Simulation summary

Ba2LaNbO6 in C2/m, +2% uniaxial strain along [010] by r2SCAN => longest Nb bond length in the first coordination shell 2.012 Å, avg. transverse strain εT -0.557 %